Simulation summary

WOF4···SiF2 reactant complex on the gas-phase insertion pathway to WO(SiF3)F3, S = 0 by PW6B95-D3(BJ)//ωB97X-D3(BJ) (remark: not checked against measurements) → H(298 K) − ΣH(free reactants, 298 K) -38.7 kJ/mol
aminated monoclinic HfO2(001), with 3.8 bridging NH2 and 3.8 bridging OH per nm², band of the antisymmetric N-H stretch of weakly hydrogen-bonded NH2 bonded to two Hf (one mode per cell) at the reacting site after the step N-H* + MoO2Cl2 → N-MoO2Cl* + HCl, 1.1 nm² cell by rev-vdW-DF2 (remark: not checked against measurements; the product may have lower forms) → IR intensity per cell from the dynamic dipole normal to the surface 0.2 km/mol
alpha-Al2O3, Mg–Hf defect pair (MgAl–HfAl), charge 0, atom: Hf with 6 O at 1.95 to 2.15 Å, part of the defect by PBEsol ΔSCF on r²SCAN geometries (remark: such values missed their lab check, which had only other elements; the frozen core may make Hf's shifts 10 to 20% too large) → Hf 4f core-level binding energy shift relative to substitutional Hf on the Al site in charge state +1 -0.51 eV
FeF3(01-12) at its fivefold site, reaction Fe* + 3 F* + 3 Hhfac(g) → Fe vacancy + Fe(hfac)3(g) + 3 HF(g) at a top Fe atom (originally bonded to 5 F), surface area of 1.33 nm² per cell by rev-vdW-DF2//r²SCAN+rVV10 (remark: r2SCAN+rVV10 missed its lab check on which materials etch; another spin state is close in energy) → overall reaction energy per atom removed 2.65 eV
In-Ga-O in the amorphous phase (In:Ga at. ratio 1:2), Ga atom (bonded to 4 O at 1.86 to 1.92 Å), quenched structure 3, no defects by r2SCAN meta-GGA (remark: such values missed their lab check; a learned potential made the glass) → NQCC C_Q for Ga-71 -11.0 MHz, η_Q 0.89
ordered In0.25Al0.75As (No. 215), Ru interstitial (Ru_i), chemically ordered alloy by r²SCAN with HSE06 band edges (remark: a lower state may be missing; a charge may not be stable) → q_min (lowest stable charge state) -2 e
extra Ir atom in OSG (SiCOH) with a CH3:Si ratio of 1:3, charge state q = +1, electron chemical potential at midgap, average over the cells' most stable sites by r²SCAN+rVV10 on r²SCAN geometries (remark: not checked against measurements; the glass is a bond-switching model) → solution energy relative to bulk Ir 4.56 eV, E_sol vs. isolated Ir atom -3.01 eV
SiHI2 adsorbed on Si-terminated Mo3Si(110) precovered with 3.0 CO per nm², 1.35 nm² cell by r²SCAN+rVV10//rev-vdW-DF2 (remark: the same calculation in rev-vdW-DF2 missed its lab check on clean surfaces; an adsorbed state may be short-lived) → adsorption energy penalty vs. the clean surface (positive = weaker binding) -0.04 eV
grain boundary diffusion of B along the Σ7 (321)[-111] symmetric tilt boundary in fcc Rh by r2SCAN meta-GGA (remark: this method missed its lab check) → energy of the segregated solute minus that at its most stable site in bulk Rh -1.06 eV
Mo (Im-3m), randomly placed S atoms on Mo sites, 12.0 per 100 lattice sites, atoms at rest, averaged over directions by r²SCAN + Kubo-Greenwood on PBEsol geometries → ρ_res 86.0 μΩ cm, specific residual resistivity of the defects ρ_0/c 7.2 μΩ cm per % of sites
a-InGaZnO (In:Ga:Zn = 5:1:6), O atom (bonded to 3 In and 1 Zn; 3.18 Å from the defect) at an O vacancy holding one H (charge +1; as H on metal; the missing O was bonded to 3 In; nearest metals In at 2.1 Å, In at 2.3 Å, In at 2.5 Å, Zn at 3.4 Å and In at 3.5 Å) by HSE06 on r²SCAN geometries (remark: such values missed their lab check; a learned potential made the glass) → ¹⁷O quadrupole coupling constant (C_Q) 3.43 MHz
an As vacancy near the interface of HfO2 on Ga-terminated GaAs(001), 1.8 Å into the GaAs from interface 1, the upper cation-terminated (001) face of GaAs against HfO2, at a site bonded to 4 Ga by HSE06 hybrid DFT (remark: one site in one model; the defect moves or rebonds away from this site; this method missed its lab check) → one third of the trace of the 69Ga hyperfine tensor A, atom with the most spin, charge state -4 1064.4 MHz